Simulation summary

According to r2SCAN, the SrNdCuS3(101) surface (Pnma) (Cu termination above S and S) has an outward displacement of the outermost Cu atoms relative to the slab centre of -0.37 angstrom.